Computed values

triclinic InGa2S4 in P1; HSE; computed smallest valence-to-conduction band separation at the same k-point: 3.32 eV; computed E_gap with SO coupling: 2.97 eV
rhombohedral ZrNF in R-3m, (0001) surface; r2SCAN+rVV10; VBM depth below vacuum: 6.17 eV
monoclinic Mg2CdTe3 in Cc, (13-3) surface; r2SCAN+rVV10; E_surf: 0.44 J/m2
tetragonal GaRh2O6 in P42/mnm, neutral Va_O; r²SCAN; change in net magnetic moment per vacancy: 0.47 μB